DFT results

hybrid DFT (HSE06) predicts that near-interface Zn_Hf in an a-HfO2/a-InGa3Zn2O8 stack (at a depth of 1.0 Å in amorphous HfO2 from interface 1, 5-fold coordinated by O) (remark: one site in one model) has a net spin moment (charge state 0) of 0.00 μB, a length of the Zn atom's shortest bond, to O (charge state 0) of 1.926 Å and an intrinsic atomic orbital (IAO) charge of the Zn atom (charge state 0) of 1.53 e.
hybrid DFT (HSE06) predicts that N on O's site with added H near the interface of amorphous Al2O3 on amorphous InGa3Zn2O8 (2.5 Å into the amorphous InGa3Zn2O8 from interface 1) (remark: one site in one model; the passivant doesn't stay bonded at the defect) has a net spin moment (charge state +5) of 1 μB and a largest Hirshfeld spin of one atom, on N (charge state +5) of 0.52 μB.
hybrid DFT (HSE06) predicts that a N3≡Si• dangling bond near the Si3N4/GaN(1-100) interface (5.0 Å into the a-Si3N4 from interface 2) (remark: one site in one model) has a net spin moment (charge state -1) of 0.00 μB, a length of the Si atom's shortest bond, to N (charge state -1) of 1.797 Å and an intrinsic atomic orbital (IAO) charge of the Si atom (charge state -1) of 0.67 e.
hybrid DFT (HSE06) predicts that a Si monovacancy in the vicinity of the Si0.75Ge0.25(110)/SiO2 interface with Si0.75Ge0.25 biaxially strained to the Si lattice parameter (8.7-Å depth into Si0.75Ge0.25 relative to interface 1, bonded to 4 Si atoms) (remark: one site in one model) has a net spin moment (charge state +2) of 0.00 μB and a shortest distance across the vacancy, Si-Si (charge state +2) of 3.71 Å.
RPBE-D3(0) on r2SCAN+rVV10 geometries predicts that single F atom on free-standing 1H-WS2 (monolayer), two S vacancies, one per face, at the shortest possible distance (where the atom lands) has a net spin moment of 1 μB.
hybrid DFT (HSE06) predicts that a Si vacancy with 3 N in place of 3 C beside it near the interface of SiO2 on the polar faces of 4H-SiC (3.2 Å into the 4H-SiC from interface 1, the Si face, (0001), of 4H-SiC against SiO2) (remark: one site in one model) has a net spin moment (charge state -1) of 0.00 μB.
HSE06-D3(BJ) on r2SCAN+rVV10 geometries gives one fluorine atom on suspended defect-free graphene (saddle-point configuration for penetration) (remark: bonds of the sheet break open) a net spin moment of 1 μB.
hybrid DFT (HSE06) predicts that a near-interface H_i at the Al0.25Ga0.75N(0001)/Al2O3 interface (5.0 Å into the Al0.25Ga0.75N from interface 2, the N face, (000-1), of Al0.25Ga0.75N against Al2O3, bonded to 1 N at charge +1, bonded to 2 Al + 1 Ga at charge -1) (remark: one site in one model) has a net spin moment (charge state -1) of 0.00 μB, a length of the H atom's shortest bond, to Al (charge state -1) of 1.747 Å and an intrinsic atomic orbital (IAO) charge of the H atom (charge state -1) of -0.29 e.
hybrid DFT (HSE06) gives near-interfacial V_O defect with one N atom added, a-HfO2 on a-SiO2 (2.0 Å into the a-HfO2 from interface 1) (remark: one site in one model; the passivant doesn't stay bonded at the defect) a net spin moment (charge state +4) of 1 μB, a length of the N atom's shortest bond, to O (charge state +4) of 1.154 Å, an intrinsic atomic orbital (IAO) charge of the N atom (charge state +4) of 0.17 e and a largest Hirshfeld spin of one atom, on N (charge state +4) of 0.58 μB.
hybrid DFT (HSE06) predicts that an adatom of Al on free-standing monolayer antimonene (buckled honeycomb) (remark: such sites, shapes and spins missed their lab check) has a net spin moment (charge -1) of 0.0 μB, a distance from the Al atom to its nearest neighbour, Sb (charge -1) of 2.56 Å and a Bader charge of the Al atom (charge -1) of 1.62 e.
hybrid DFT (HSE06) gives interstitial O in the SiO2/Si(111) interface region (0.6 Å from interface 1 into the Si, q = 0: bonded to 2 Si, q = -2: bonded to 2 Si) (remark: one site in one model; its rebonding leaves an atom further out short of a bond) a net spin moment (charge state -1) of 1 μB, a length of the O atom's shortest bond, to Si (charge state -1) of 1.666 Å, an intrinsic atomic orbital (IAO) charge of the O atom (charge state -1) of -0.93 e and a largest Hirshfeld spin of one atom, on Si (charge state -1) of 0.29 μB.
hybrid DFT (HSE06) gives an O vacancy whose neighbors include 2 N in place of 2 O, near the interface of a-SiO2 on a-InGaZnO4 (0.7 Å into the a-InGaZnO4 from interface 2) (remark: one site in one model; its depth differs with its charge) a net spin moment (charge state 0) of 0.00 μB.
hybrid DFT (HSE06) predicts that a Si dangling bond (backed by two Si and one O) with added O near the interface of HfO2 on Si(001) (0.6 Å into the silicon from its lower (001) interface with HfO2 (interface 2)) (remark: one site in one model; the passivant also bonds to other atoms) has a net spin moment (charge state -1) of 0.00 μB, a length of the O atom's shortest bond, to Si (charge state -1) of 1.603 Å and an intrinsic atomic orbital (IAO) charge of the O atom (charge state -1) of -0.84 e.
hybrid DFT (HSE06) predicts that V_N near the Al2SiO5/GaN(0001) interface (0.8 Å into the GaN from interface 2 (N-face (000-1) GaN against Al2SiO5), site bonded to 3 Ga + 1 Si) (remark: one site in one model) has a net spin moment (charge state -2) of 1 μB, a shortest distance across the vacancy, Si-Ga (charge state -2) of 2.55 Å and a largest Hirshfeld spin of one atom, on Ga (charge state -2) of 0.17 μB.
hybrid DFT (HSE06) gives interstitial H near the interface of ZrO2/SiO2 on Si(001) (1.4 Å inside the amorphous ZrO2 layer from interface 3 (second SiO2/ZrO2 boundary), coordinated by 1 O when q = +1 and by 2 Zr when q = -1) (remark: one site in one model) a net spin moment (charge state -1) of 0.00 μB, a length of the H atom's shortest bond, to Zr (charge state -1) of 1.973 Å and an intrinsic atomic orbital (IAO) charge of the H atom (charge state -1) of -0.30 e.
hybrid DFT (HSE06) gives near-interfacial V_O defect with one N atom added, a-Al2O3 on a-InGaZnO4 (2.0 Å into the a-Al2O3 from interface 2) (remark: one site in one model; the passivant doesn't stay bonded at the defect; its depth differs with its charge) a net spin moment (charge state +4) of 1 μB, a length of the N atom's shortest bond, to O (charge state +4) of 1.320 Å, an intrinsic atomic orbital (IAO) charge of the N atom (charge state +4) of 0.13 e and a largest Hirshfeld spin of one atom, on N (charge state +4) of 0.63 μB.
hybrid DFT (HSE06) predicts that an O vacancy near the interface of HfO2 on GaN(0001) (3.3 Å into the amorphous HfO2 from interface 1, the Ga face, (0001), of GaN against HfO2, at a site bonded to 4 Hf) (remark: one site in one model) has a net spin moment (charge state 0) of 0.00 μB and a shortest distance across the vacancy, Hf-Hf (charge state 0) of 3.07 Å.
hybrid DFT (HSE06) gives interstitial H near the interface of HfO2/SiO2 on Si(001) (0.5 Å into the amorphous SiO2 from interface 4, the lower (001) face of Si against SiO2, bonded to 1 O at charge +1, bonded to 1 Si at charge -1) (remark: one site in one model; its depth differs with its charge) a net spin moment (charge state +1) of 0.00 μB, a length of the H atom's shortest bond, to O (charge state +1) of 0.970 Å and an intrinsic atomic orbital (IAO) charge of the H atom (charge state +1) of 0.39 e.
hybrid DFT (HSE06) gives (V_O + H) near the interface of amorphous SiO2 with overlying orthorhombic Hf0.5Zr0.5O2(100) (d = 1.8 Å from interface 1, in the o-Hf0.5Zr0.5O2 region) (remark: one site in one model; the passivant doesn't stay bonded at the defect; its depth differs with its charge) a net spin moment (charge state +2) of 1 μB, a length of the H atom's shortest bond, to O (charge state +2) of 0.972 Å, an intrinsic atomic orbital (IAO) charge of the H atom (charge state +2) of 0.41 e and a largest Hirshfeld spin of one atom, on Zr (charge state +2) of 0.74 μB.
hybrid DFT (HSE06) predicts that an O vacancy near the interface of amorphous Al2O3 on cubic bixbyite In2O3(001) (2.5 Å on the In2O3 (bixbyite) side of interface 2, site bonded to 4 indium atoms) (remark: one site in one model) has a net spin moment (charge state 0) of 0.00 μB and a shortest distance across the vacancy, In-In (charge state 0) of 3.25 Å.
hybrid DFT (HSE06) gives Ga on As's site near the interface of pseudomorphic In0.5Ga0.5As on InP(001) (1.0 Å into the In0.5Ga0.5As from interface 1, at a site bonded to 1 Ga + 3 In) (remark: one site in one model) a net spin moment (charge state 0) of 0.00 μB, a length of the Ga atom's shortest bond, to Ga (charge state 0) of 2.408 Å and an intrinsic atomic orbital (IAO) charge of the Ga atom (charge state 0) of -0.24 e.
hybrid DFT (HSE06) predicts that O interstitial near the amorphous ZrO2/amorphous Al2O3 interface (4.3 Å from interface 1 on the a-ZrO2 side, q = +2: 1 O + 2 Zr neighbours, q = -2: 3 Zr neighbours) (remark: one site in one model) has a net spin moment (charge state -1) of 1 μB, a length of the O atom's shortest bond, to Zr (charge state -1) of 2.095 Å, an intrinsic atomic orbital (IAO) charge of the O atom (charge state -1) of -0.73 e and a largest Hirshfeld spin of one atom, on O (charge state -1) of 0.61 μB.
hybrid DFT (HSE06) predicts that interstitial H near the interface of SiO2 on relaxed Si0.25Ge0.75(001) (in Si0.25Ge0.75, 0.6 Å from interface 2, bonds to 2 Si in charge state +1, to 1 Si in charge state -1) (remark: one site in one model; its rebonding leaves an atom further out short of a bond) has a net spin moment (charge state 0) of 1 μB, a length of the H atom's shortest bond, to Si (charge state 0) of 1.500 Å, an intrinsic atomic orbital (IAO) charge of the H atom (charge state 0) of -0.14 e and a largest Hirshfeld spin of one atom, on Ge (charge state 0) of 0.47 μB.
hybrid DFT (HSE06) gives near-interfacial V_O in an amorphous Y2O3/SiO2 bilayer, both layers amorphous (1.3 Å from interface 1 in a-SiO2, coordinated by 2 Si and 1 Y) (remark: one site in one model) a net spin moment (charge state +2) of 0.00 μB and a shortest distance across the vacancy, Si-Y (charge state +2) of 3.35 Å.
hybrid DFT (HSE06) predicts that a V_O–N complex near the SiO2/GaN(1-100) interface (0.7 Å into the a-SiO2 from interface 1) (remark: one site in one model) has a net spin moment (charge state 0) of 1 μB, a length of the N atom's shortest bond, to Si (charge state 0) of 1.694 Å, an intrinsic atomic orbital (IAO) charge of the N atom (charge state 0) of -1.09 e and a largest Hirshfeld spin of one atom, on N (charge state 0) of 0.77 μB.
hybrid DFT (HSE06) predicts that V_O with 2 added H near the a-ZrO2/a-SiO2 interface (0.3 Å into the a-ZrO2 from interface 1) (remark: one site in one model) has a net spin moment (charge state +2) of 0.00 μB.
hybrid DFT (HSE06) predicts that Fe on Ga's site with added H near the interface of Al2O3 on GaN(0001) (in the GaN, 3.4 Å away from interface 1 with Al2O3, gallium face (0001)) (remark: one site in one model; the passivant doesn't stay bonded at the defect; its depth differs with its charge) has a net spin moment (charge state +1) of 5 μB and a largest Hirshfeld spin of one atom, on Fe (charge state +1) of 4.07 μB.
hybrid DFT (HSE06) gives an O vacancy near the interface of Al2O3 on In-terminated InAs(001) (4.5 Å into the amorphous Al2O3 from interface 2, the lower cation-terminated (001) face of InAs against Al2O3, at a site bonded to 3 Al) (remark: one site in one model) a net spin moment (charge state +1) of 1 μB, a shortest distance across the vacancy, Al-Al (charge state +1) of 3.08 Å and a largest Hirshfeld spin of one atom, on Al (charge state +1) of 0.33 μB.
hybrid DFT (HSE06) predicts that As-for-Se substitution in a freestanding 1T-phase SnSe2 monolayer (remark: such sites, shapes and spins missed their lab check) has a net spin moment (charge 0) of 1 μB, a distance from the As atom to its nearest neighbour, Sn (charge 0) of 2.67 Å, a Bader charge of the As atom (charge 0) of -0.38 e, a net spin moment (charge -1) of 0.0 μB, a distance from the As atom to its nearest neighbour, Sn (charge -1) of 2.66 Å and a Bader charge of the As atom (charge -1) of -0.47 e.
hybrid DFT (HSE06) predicts that interstitial H in the Si2N2O/Si(001) interface region (d = 0.1 Å from interface 2 into a-Si2N2O, bonding: 1 N (q = +1), 1 Si (q = -1)) (remark: one site in one model; its depth differs with its charge) has a net spin moment (charge state +1) of 0.00 μB, a length of the H atom's shortest bond, to N (charge state +1) of 1.025 Å and an intrinsic atomic orbital (IAO) charge of the H atom (charge state +1) of 0.33 e.
hybrid DFT (HSE06) predicts that near-interfacial V_O defect with one H atom added, a-HfO2 on a-InGaZnO4 (0.8 Å into the a-InGaZnO4 from interface 1) (remark: one site in one model; the passivant doesn't stay bonded at the defect) has a net spin moment (charge state +3) of 0.00 μB, a length of the H atom's shortest bond, to O (charge state +3) of 0.975 Å and an intrinsic atomic orbital (IAO) charge of the H atom (charge state +3) of 0.37 e.
hybrid DFT (HSE06) predicts that an O vacancy whose neighbors include 2 N in place of 2 O, near the interface of a-HfO2 on a-In2O3 (1.0 Å into the a-HfO2 from interface 1) (remark: one site in one model; involves a charge at which two N have bonded as N2 or its anion; the defect moves or rebonds away from this site) has a net spin moment (charge state +3) of 1 μB and a largest Hirshfeld spin of one atom, on N (charge state +3) of 0.42 μB.